Computed values

diamond (carbon), Mn substitutional, charge 0, spin 1/2, about D2d symmetry, nucleus: Mn with 12 C at 1.76 to 2.57 Å, part of the defect and with the most spin | r2SCAN on HSE06 geometries (remark: transition-metal guests' couplings missed their lab check; the orbital term is left out, and may be large) | ⁵⁵Mn isotropic hyperfine coupling constant: 20.5 MHz | ⁵⁵Mn anisotropic hyperfine coupling b (A∥ = a + 2b): 119 MHz
3C-carborundum, Mn-on-Si substitution, 3C polytype, charge -1, spin 2, about Cs symmetry, nucleus: Mn with 4 C at 2.01 to 2.02 Å, part of the defect and with the most spin | DD-PBE0 on HSE06 geometries (remark: transition-metal guests' couplings missed their lab check; the orbital term is left out, and may be large) | ⁵⁵Mn isotropic hyperfine coupling constant: -66.5 MHz | ⁵⁵Mn anisotropic hyperfine coupling b (A∥ = a + 2b): 5.05 MHz